Calculated properties

Crystal & Symmetry & Method & Shear modulus [GPa] & Young's modulus of elasticity [GPa] \\
\hline
PtSnSe & P2$_1$3 & r²SCAN+rVV10 & 63 & 161 \\
Rb$_2$SnAs$_2$ & Ibam & r²SCAN+rVV10 & 7 & 19 \\